Calculated properties

With r2SCAN+rVV10, we obtain for LaNbGe$_{3}$ [P6$_{3}$/mmc, #194] a median-to-maximum ratio of the plasma frequencies along the three principal axes of 0.90, a solar absorptance α$_{s}$ (flat surface) of 49 %, a visible light transmission (VLT) at 10 nm film thickness of 20 %, a plasmonic figure of merit −ε′/ε″ at 633 nm of 0.00, a R(633 nm) of 51 % and an absolute reflectance anisotropy between polarizations at 633 nm of 3 points.
With r2SCAN, we obtain for Nb3Cr3N [Fd-3m] a median-to-maximum ratio of the plasma frequencies along the three principal axes of 1, a solar absorptance α$_{s}$ (flat surface) of 39 %, a visible light transmission (VLT) at 10 nm film thickness of 14 %, a plasmonic figure of merit −ε′/ε″ at 633 nm of 0.00, a R(633 nm) of 58 % and an absolute reflectance anisotropy between polarizations at 633 nm of 0 points.
With r2SCAN+rVV10, we obtain for Y4ZnTe3 [Pm-3m] a median-to-maximum ratio of the plasma frequencies along the three principal axes of 1, a solar absorptance α$_{s}$ (flat surface) of 53 %, a visible light transmission (VLT) at 200 nm film thickness of 0.00 %, a plasmonic figure of merit −ε′/ε″ at 555 nm of 0.00, a R(555 nm) of 26 % and an absolute reflectance anisotropy between polarizations at 555 nm of 0 points.
Calculations on NaZn$_{4}$Sb$_{3}$ [P6$_{3}$/mmc, #194] with r2SCAN+rVV10 (remark: only rough, in a semimetal) yield a median-to-maximum ratio of the plasma frequencies along the three principal axes of 1.